[GGA-PBEsol] BaSrPtGe in R3m: bulk modulus = 22 GPa
[r²SCAN] IrCo3Si2 in #26: density of states within about 0.4 eV of the Fermi level = 0.579 states/eV per atom, spin polarisation near the Fermi level = -28.81 %, largest spin moment on one atom = 1.279 μB
[N12] Ti4TaAl2C3 in #160, point defect Cl_C (site 3 of 3), 1 in 12: density of states within about 0.4 eV of the Fermi level = 0.397 states/eV per atom
[MACE-MPA-0 (machine-learned potential)] Sc2Cu2Bi in #127: formation energy = -0.37 eV/atom
[r²SCAN] Mg13Ag2 in #2, point defect In_Ag, 1 in 6: density of states within about 0.4 eV of the Fermi level = 0.332 states/eV per atom
[r2SCAN+rVV10] Sr2AlBiO6 in #87: volume = 12.4 Å³/atom
[r2SCAN+D4] Ca2AgIn8 in #123: density of states within about 0.4 eV of the Fermi level = 0.405 states/eV per atom
[LDA] Mg14GaSn in #38, point defect Mg_i^{0}, 32-atom cell: density of states within about 0.4 eV of the Fermi level = 0.354 states/eV per atom